* lead pyrotantalate (Pb₂Ta₂O₇) in Cmc2₁: HSE06 (remark: without LO-TO splitting) highest-frequency Γ mode without LO–TO splitting 870 1/cm